Crystal  Space group  System  Functional  Result
ordered Pb₂SnSe₁.₅Te₁.₅  P1  neutral Se vacancy (site 1 of 3), 24-atom cell  M06-SX  calculated max. energy gap near E_F 0.258 eV; calculated ε(lowest unoccupied) − ε(highest occupied) 0.258 eV
TaRh₈ intermetallic  I4/mmm  (100) facet, 8.1 Å film  DFT (PBEsol)  near-Fermi-level density of states (DOS, window half-width ≈ 0.2 eV) 1.329 states/eV per atom